Computed values

crystal & symmetry & functional & result \\
\hline
Na₂ZnCl₂F₂ & No. 12 & HSE06 & calculated direct band gap 6.05 eV; calculated band-gap energy (incl. SOC) 5.94 eV \\
La₆RhTe₂ & No. 189 & r2SCAN+rVV10 & saturation magnetic polarisation Js 0.026 T; spin polarisation at the Fermi level 6 % \\